DFT results

GFN1-xTB (tight binding) run on Pb5SeTe4 (No. 12), biaxial ε∥ = +3%, (010) plane finished: energy relative to the unstrained cell = 26.82 meV/atom, mean in-plane stress, positive in tension = 4.655 GPa
PBEsol run on YGaO2S (No. 99), at the lattice parameters of YAlO2S finished: calculated smallest direct gap = 2.341 eV